DFT results

Crystal & Space group & Method & Compression modulus [GPa] \\
\hline
Ta6O13 & C2/m, monoclinic & r2SCAN & 192 \\
potassium fluoroselenite & P21/m, monoclinic & r2SCAN & 21 \\
Sr3Si2P4 & C2/c & r2SCAN+rVV10 & 54 \\
CaLa4Al5 & P4/mmm & r2SCAN & 48 \\